DFT results

ScInO3 (space group No. 155) by DFT-PBEsol (remark: doubtful) -> hole eff. mass (directional harmonic avg.) 1.394 m_e
InGaSSe (space group No. 160) by DFT-PBEsol -> hole eff. mass (directional harmonic avg.) 0.194 m_e
Hf3SnO8 (space group No. 115), at 4 GPa by DFT (r2SCAN) -> hole eff. mass (directional harmonic avg.) 1.612 m_e
tin selenide (space group No. 63) by optB88-vdW (remark: doubtful) -> hole eff. mass (directional harmonic avg.) 0.145 m_e [observed: SnSe (orthorhombic, Pnma): hole mass = 0.15 m_e (density-of-states)]
HgAl2Te4 (space group I-4), at 1 GPa by DFT (LDA) -> hole eff. mass (directional harmonic avg.) 0.228 m_e
NaCu2Br3 (space group No. 63) by AM05 -> hole eff. mass (directional harmonic avg.) 2.409 m_e
Ba4CaO5 (space group No. 139), +1.6% biaxial strain in the (100) plane, other dimensions held by DFT-PBE -> hole eff. mass (directional harmonic avg.) 1.128 m_e, total energy per atom referenced to zero strain 4.210 meV atom⁻¹, mean in-plane stress σ_∥ (positive = tensile) 2.097 GPa
ZrGeSi2O8 (space group No. 12), +2.4% biaxial strain in the (001) plane by DFT (r2SCAN) -> hole eff. mass (directional harmonic avg.) 1.591 m_e, total energy per atom referenced to zero strain 13.88 meV atom⁻¹, mean in-plane stress σ_∥ (positive = tensile) 10.04 GPa